First-principles data

Within DFT (PBEsol), InGa5As6 (P31m) (+1.5% uniaxial strain along [11-20]) is found to have an energy relative to the unstrained cell of 1.708 meV/atom and a uniaxial stress, positive in tension of 1.555 GPa.
AgCu2PTe4 (I-42m) was studied in PET-MAD-S 1.6 (machine-learned potential), where its bulk modulus equals 52 GPa.
Within DFT (PBEsol), triclinic As2CdMgP2Sn2 (P1) (+3% uniaxial strain along [100], other dimensions held) is found to have a lowest optical phonon at the zone centre (negative if imaginary) of 57.92 cm⁻¹.
Hg3Zn2Te5 (Imm2) was studied in PET-MAD-S 1.6 (machine-learned potential) (remark: without LO-TO splitting), where its top optical phonon equals 179 cm⁻¹.
HgZnTe2 (P-4m2) (-3% biaxial strain in the (001) plane) was studied in WC, where its calculated band gap equals 0.0 eV.
Within optB88-vdW, tetragonal As6Hf4PbSn (I-42m) (+0.8% biaxial strain in the (100) plane) (remark: doubtful) is found to have a density of states within about 0.4 eV of the Fermi level of 0.404 states/eV per atom.
Within hybrid DFT (HSE06), hexagonal Cd2Sc (P6/mmm) (remark: doubtful: it includes the strain energy of another functional's geometry) is found to have an energy of formation of -0.3 eV per atom.
triclinic PSb3SiSnZn2 (P1) was studied in DFT (PBEsol) (remark: doubtful: the gap is so narrow that the bands may be inverted), where its mean electron mass equals 0.13 electron masses.
MgCdO2 (R3m) was studied in MVS, where its mean electron mass equals 0.27 electron masses.
Within hybrid DFT (HSE06), tetragonal CaGe2MgPt (I-4m2) is found to have a lowest optical phonon at the zone centre (negative if imaginary) of 84.50 cm⁻¹.
Within DFT (r2SCAN), orthorhombic Ga3In2P3Se3 (Pmm2) (on the lattice of In2Ga3P3S3) is found to have a mean distance to the nearest neighbour of 2.396 Å and a mean distance from the Se site to its first shell of neighbours of 2.531 Å.
Within DFT (PBEsol), CY2 electride (R-3m) (+0.8% biaxial strain in the (0001) plane) is found to have a lowest optical phonon at the zone centre (negative if imaginary) of 132.9 cm⁻¹.